First-principles data

HSE06 gives tetragonal copper cadmium germanium selenide a magnetic moment per atom of 0.0 μB/atom. revTPSS gives Fe2Zn5 (space group P4/mbm) a crystallographic density D<sub>x</sub> of 7.92 g cm⁻³ and a DOS at E<sub>F</sub> of 0.42 per eV per atom. evGW0 gives Al<sub>4</sub>C<sub>2</sub>SeS (space group Pc, #7) a calculated E<sub>gap</sub> of 4.0 eV. HSE06 gives α-gallium germanium telluride a magnetic moment per atom of 0.0 μB/atom.